Q: What does ωB97M-V//ωB97X-D3(BJ) give for the gas-phase dissociative ionization e⁻ + ZrClBr2 → ZrBr2 + Cl⁺ + 2 e⁻ (remark: not checked against measurements)?
A: The 0 K thermochemical threshold energy is 18.22 eV.

Q: What does r²SCAN+rVV10//rev-vdW-DF2 give for Ir(111) with adsorbed C2H2 (remark: the same calculation in rev-vdW-DF2 missed its lab check)?
A: The adsorption energy E_ads (negative = bound) is -3.38 eV and the formation energy relative to CH4(g) and H2(g) is 1.53 eV.

Q: What does GGA-PBEsol give for Pt_2 on α-Al2O3(0001) with 15.3 μ-OH per nm² (hydroxylated surface) (lowest form found, unreacted with the surface) (remark: the same calculation in r2SCAN+rVV10 missed its lab check)?
A: The average adatom–adatom binding energy per atom of the cluster, isolated-adatom reference (positive = attractive) is 0.85 eV, the detachment energy of one atom to an isolated adatom is 1.70 eV and the excess energy per atom relative to the bulk metal is 3.36 eV.

Q: What does RPBE//r²SCAN+rVV10 give for the ligand transfer F* + Al(CH3)3 → CH3* + AlF(CH3)2, which hands CH3 to a top Al atom (originally bonded to 6 F) on sixfold-coordinated site on the α-AlF3 (01-12) surface (1.92 nm² cell) (remark: not checked against measurements)?
A: The E_ads of the reactant prior to reaction (more negative = stronger binding) is -0.61 eV, the ΔE_r from isolated reactants to desorbed products is 0.00 eV, the energy of the adsorbed product state with respect to the separated reactants is -0.85 eV and the desorption energy of the gaseous reaction product is 0.85 eV.

Q: What does r²SCAN-D4/SMD//B3LYP-D4 give for aqueous Ge–Ge bond scission in the Ge model cluster GeH2(GeH3)–GeH3 by HCl (3 further explicit waters, etchant at 1 mol/L, its parts already together, direct path with no adduct) (remark: this method missed its lab check; the change with temperature is unreliable; ωB97M-V's barriers for Ge and SiGe are far above those from measured etch rates)?
A: The log10 of the pseudo-first-order Eyring rate constant per bond in s⁻¹ at 80 °C and 1 mol/L preassociated etchant is -9.6.

Task: estimate the RPBE//rev-vdW-DF2 result for the dissociation step *CCN → *CN + *C on the (211) facet of Rh (remark: not checked against measurements).
Answer: reaction energy with each species adsorbed separately -0.98 eV

Task: estimate the ωB97M-V without VV10//ωB97X-D3(BJ) result for gaseous CH2NMe2 (name: dimethylaminomethyl radical).
Answer: molecular dipole moment 1.28 D

Q: What does r²SCAN give for a Ga atom (bonded to 4 O; 2.52 Å from the defect) at interstitial H (charge -1; as a hydroxyl; nearest metals Ga at 2.5 Å, In at 2.6 Å, Ga at 2.7 Å, Ga at 3.0 Å and Ga at 3.1 Å) in amorphous indium-gallium oxide (1:5 In:Ga) (remark: not checked against measurements; a learned potential made the glass; metals trap two of the electrons, and in HSE06 such forms are almost never as stable as charge +1; without the cell's charged background, about 0.2 eV higher per unit of positive charge; with the core hole its sign may differ)?
A: The initial-state Ga 1s core-level binding energy shift relative to the Ga average in the defect-free film is -0.58 eV and the Ga 1s binding energy shift without final-state effects, relative to the same atom in the absence of the defect is -0.34 eV.

Q: What does r²SCAN give for an In atom (bonded to 5 O; to 6 O without the defect; 2.54 Å from the defect) at an O vacancy (charge +2; the missing O was bonded to 3 In; nearest metals In at 2.1 Å, In at 2.3 Å, In at 2.5 Å, In at 2.9 Å and In at 3.4 Å) in a-In–Ga–Zn–O with cation ratio In:Ga:Zn = 10:1:1 (remark: not checked against measurements; a learned potential made the glass; without the cell's charged background, about 0.2 eV higher per unit of positive charge; with the core hole its sign may differ)?
A: The initial-state In 1s core-level binding energy shift relative to the In average in the defect-free film is 0.10 eV and the In 1s binding energy shift without final-state effects, relative to the same atom in the absence of the defect is 0.20 eV.

Q: What does r²SCAN+rVV10 give for a slab model of the orthorhombic Pbcn Hf0.5Zr0.5O2 (100) surface (free-standing, 6 cation layers) (indexed on a 4.9 × 5.7 × 5.2 Å cell, Hf and Zr in alternate planes, at -1.5% biaxial strain, bare) (remark: not checked against measurements; it may have no barrier to the lower form; only metastable)?
A: The surface stress along the 5.13 Å cell edge (tensile positive) is 2.22 N/m, the surface stress component perpendicular to the 5.13 Å axis (positive in tension) is 5.77 N/m and the shear surface stress abs(f_12) (axis 1 along the 5.13 Å lattice vector) is 0.02 N/m.

Task: estimate the PBEsol on r²SCAN geometries result for the γ-line for a rigid shift of 1/6[11-2] on the (111) plane of Au (space group Fm-3m) (remark: not checked against measurements).
Answer: γ_usf with in-plane atomic positions held fixed and relaxation along the plane normal 91.4 mJ/m² and generalised stacking fault energy at complete slip, with relaxation restricted to the normal direction 31.5 mJ/m²

Task: estimate the harmonic transition-state theory on r²SCAN+rVV10//rev-vdW-DF2 result for the surface reaction SiH3SiH2SiH2_ads → SiH3SiH2_ads + SiH2_ads on CoSi2(111), Si termination (remark: the same calculation in rev-vdW-DF2 missed its lab check on barriers; a bond is so stretched that an adsorbate may be little more than its pieces).
Answer: log10 of the reverse reaction rate per site in s⁻¹ at unit coverages and 300 °C -2.1

Q: What does ωB97M-V/C-PCM//B3LYP-D4 with no outer waters give for the aqueous equilibrium [HfF2(OH)2(H2O)2] + HF ⇌ [HfF3(OH)(H2O)2] + H2O (remark: not checked against measurements, and ωB97M-V/SMD's mean absolute error on binding constants is 8.1 log units)?
A: The log K at 25 °C is 9.5.

Q: What does r²SCAN give for a struck N lattice atom in AlN (space group P63mc) (wurtzite structure, bonded to 4 Al, 192-atom cell at 0 K, kicked along [-0.37 1 -0.63 0.32], 20° from pointing at a bonded neighbour, on a line that passes 0.7 Å from the Al atom 1.8 Å ahead, one trajectory after a recoil of 39.1 eV) (remark: not checked against measurements)?
A: The E_stored (relaxed defect configuration) is 9.42 eV.

Task: estimate the r²SCAN+rVV10 result for RuAl (110) surface, bare before adsorption, with 8.0 × 10¹⁴ Cl atoms/cm² adsorbed (1.00 nm² cell) (remark: from a provisional projection; r2SCAN+rVV10's magnetism here may be an artefact).
Answer: initial-state average ICOHP of the back bonds to Ru left unbroken, for surface Al that gains 1 added Cl neighbours -1.89 eV and post-modification mean ICOHP of surviving back bonds to Ru at surface Al bonded to 1 added Cl -1.79 eV

Task: estimate the HSE06 on r²SCAN geometries result for an O atom (neighbours In at 2.08 Å (which has 5 O), In at 2.11 Å (5 O), In at 2.24 Å (6 O), In at 2.29 Å (7 O); 2.52 Å from the defect) at interstitial H (charge -1; as H on metal; nearest metals In at 1.9 Å, In at 2.0 Å, In at 2.8 Å, In at 2.8 Å and In at 3.3 Å) in amorphous In2O3 (remark: such values missed their lab check; a learned potential made the glass; usually not the lowest form at this charge; the sign means little, as η is near 1).
Answer: ¹⁷O C_Q -2.37 MHz and asymmetry parameter of the nuclear quadrupole interaction 0.95

Task: estimate the harmonic transition-state theory on RPBE//rev-vdW-DF2 result for the reaction CH3CNCH2* → CH2CNCH2* + H* on Ni/Si-terminated NiSi(111).
Answer: log10 of the forward rate constant in s⁻¹ at 200 °C 0.9, log10 of the forward rate constant in s⁻¹ at 300 °C 3.0 and log10 of the forward rate constant in s⁻¹ at 400 °C 4.4

Q: What does PBE0-D3(BJ)//ωB97X-D3(BJ) give for SiFBr⁺ formation from gas-phase SiFBrI (e⁻ + SiFBrI → SiFBr⁺ + I + 2e⁻) (remark: not checked against measurements)?
A: The 0 K thermochemical threshold energy is 11.27 eV.

Q: What does r²SCAN give for a Ga atom (bonded to 5 O; 3.94 Å from the defect) at interstitial H (charge -1; as a hydroxyl; nearest metals Zn at 2.5 Å, Ga at 2.7 Å, Ga at 2.8 Å, Zn at 2.8 Å and In at 2.9 Å) in amorphous phase of InGaZnO4 (3 K/ps quench) (remark: such values missed their lab check; a learned potential made the glass; metals trap two of the electrons, and in HSE06 such forms are almost never as stable as charge +1)?
A: The ⁷¹Ga QCC (C_Q) is 21.4 MHz and the asymmetry parameter of the nuclear quadrupole interaction is 0.76.

Task: estimate the r²SCAN result for NbAl3 (space group I4/mmm) (D022 structure, in tension along [110], other stresses relaxed) (remark: not checked against measurements).
Answer: nominal tensile strain at the stress maximum 20 %

Q: What does r²SCAN give for a boron–phosphorus defect pair (B_Si–P_Si) in β-Si3N4 (charge 0, C1 symmetry, local vibrational mode: the 4th highest of 6, mostly of atoms other than the defect's P and B, in a phonon gap)?
A: The mode kinetic energy fraction on N at 1.61 Å from the defect's B is 0.49, the mode kinetic energy fraction on the larger contributor of 2 nearby Si atoms is 0.13, the fraction of the mode's kinetic energy on a nearby Si atom (smaller contribution of 2 such atoms) is 0.08, the mode kinetic energy fraction on N at 1.56 Å from the defect's B is 0.05, the mode kinetic energy fraction on N at 1.58 Å from the defect's B is 0.05 and the mode kinetic energy fraction on the defect B is 0.04.

Task: estimate the scalar-relativistic r²SCAN result for an isolated neutral Ar–Kr atom pair (lowest electronic state found, spin-unrestricted).
Answer: N_α − N_β at R = 1.8 Å 0.00, N_α − N_β at R = 2 Å 0.00, N_α − N_β at R = 2.2 Å 0.00, N_α − N_β at R = 2.4 Å 0.00, N_α − N_β at R = 2.6 Å 0.00 and N_α − N_β at R = 2.8 Å 0.00

Q: What does ωB97M-V//ωB97X-D3(BJ) give for the gas-phase dissociation Al(NEt2)3 → Al(NEt2)2 + NEt2 (remark: not checked against measurements)?
A: The D_0 is 4.09 eV.

Q: What does PBEsol on HSE06 geometries give for niobium at the silicon position (Nb_Si) in α-quartz SiO2 (charge 0, spin 1/2, about C2 symmetry, nucleus: O with 1 Si at 1.61 Å and 1 Nb at 1.90 Å, 1.9 Å from the atom with the most spin, mean of 2 alike)?
A: The ¹⁷O Fermi contact term is 3.95 MHz, the ¹⁷O dipolar hyperfine coupling T (A∥ = a_iso + 2T) is -5.88 MHz, the C_Q(¹⁷O) is -2.64 MHz and the spin density integrated over the atom's Voronoi cell is 0.051 electrons.

Q: What does B2GP-PLYP-D3(BJ)//ωB97X-D3(BJ) give for the gas-phase dissociative electron attachment e⁻ + SiMeEt → SiMe + C2H5⁻ (remark: not checked against measurements)?
A: The 0 K thermochemical threshold energy is 3.25 eV.

Q: What does transition-state theory on r²SCAN+rVV10 give for the reaction [C6H12S]H* + RuO4 → [C6H12S]ORuO2(OH)* at a full inhibitor layer of hexanethiol (bound by HexSH → C6H13S* + ½ H2; 6.1 per nm²) on bare (111) face of copper (1.48 nm² cell, gas at 10 Pa) (remark: not checked against measurements; from a constrained structure, not a true saddle; other bonds change too; the top may be a constrained point on the way into the layer; with estimated vibrations)?
A: The common logarithm of the net per-site reaction rate in s⁻¹ at 150 °C, competition from other reactions ignored is -9.1, the common logarithm of the net per-site reaction rate in s⁻¹ at 250 °C, competition from other reactions ignored is -7.2 and the common logarithm of the net per-site reaction rate in s⁻¹ at 350 °C, competition from other reactions ignored is -5.9.

Q: What does one-shot HSE06 on r²SCAN+rVV10 orbitals and geometries give for a free-standing (011) slab of polar orthorhombic (Pca21) ZrO2 with 8 cation layers (polar axis c, at -1.5% biaxial strain, with 1 × (OH⁻ added on the positive face and H⁺ added on the negative face) per 37 Å² cell) (remark: not checked against measurements; sensitive to the arrangement of H; the k-mesh can miss a band edge)?
A: The electron affinity (EA) based on the bulk conduction band edge, on the face with positive polarisation charge is 2.27 eV and the bulk-based EA of the negatively polarized surface is 1.39 eV.

Task: estimate the B3LYP-D4/C-PCM result for the first transition state in the aqueous cleavage of the Zn-O bond of Zn(OH)(H2O)2-OZn(OH)(H2O)2 (a cluster model of an oxide of In, Ga, Zn or Sn, such as IGZO or ITO) by acetic acid (3 further explicit waters, etchant at 1 mol/L, a path on which the metal first binds the new group; at this point: Zn-O forms).
Answer: Zn–O distance to the leaving group 1.934 Å, magnitude of the imaginary frequency ν‡ 80 1/cm, r(Zn–O, forming) 2.846 Å and angle between the incoming and leaving groups at the reaction center 79 degrees

Q: What does CCSD(T)//ωB97X-D3(BJ) give for the gas-phase dissociative electron attachment e⁻ + GaOBr → GaBr + O⁻ (remark: not checked against measurements)?
A: The 0 K thermochemical threshold energy is 1.82 eV.

Q: What does r²SCAN + transition-state theory with r²SCAN vibrations give for Pd–Al vacancy pair in Pd2Al3 (space group P-3m1) (remark: this method missed its lab check on diffusion in compounds; a lower path may exist; an unusually large prefactor, for which the harmonic approximation is untested)?
A: The log10 D_defect (cm²/s) at 300 °C, in-plane (⊥ c) is -12.5.

Task: estimate the optB88-vdW//r²SCAN+rVV10 result for methanesulfonic acid adsorbed on bare (0001) face of ruthenium (1.01 nm² cell) (remark: not checked against measurements; a lower, reacted state exists).
Answer: molecular adsorption energy (negative if bound) -0.89 eV

Q: What does r²SCAN-D4//ωB97X-D3(BJ) give for the reactant complex of the gas-phase protolysis Ir(acac)(cod) + HI → Ir(cod)I + Hacac (singlet; Hacac: acetylacetone (enol), acac: acetylacetonate, cod: 1,5-cyclooctadiene) (remark: not checked against measurements)?
A: The H − H(separated reactants) at 298 K is -69.8 kJ mol⁻¹.